Crystal & System & Method & Monoclinic angle [degrees] & Volume per cation site [Å³] \\
\hline
monoclinic P21/c ZrO2 with 3.12% Mg substitution on the cation sublattice and, on the O sublattice, 1.56% charge-compensating plus 1.56% uncompensated vacancies & σ = 0, single SQS configuration, Zr31MgO62 & r²SCAN+rVV10 & 99.2 & 34.98 \\
P21/c-phase HfO2 with 12.5% of the cation sites taken by Gd and 6.25% of the anion sites taken by F & σ = 0, single SQS configuration, Hf28Gd4O60F4 & r²SCAN+rVV10 & 99.1 & 35.37 \\